1. HfO₂ (P2₁/c), baddeleyite structure, axes a < b < c, β = 100°, in shear on (110) along [001], other stresses relaxed: r²SCAN (remark: this method missed its lab check) τ_ideal/G 0.120